C on Al's site next to C on Al's site in alpha-Al2O3 (R-3c) (charge +2, Ci symmetry, local vibrational mode: the 3rd highest of 6, shared by the defect's C and C) was studied in r²SCAN, where its angle between the c axis and the displacement of one of the two C atoms in the defect equals 89 °.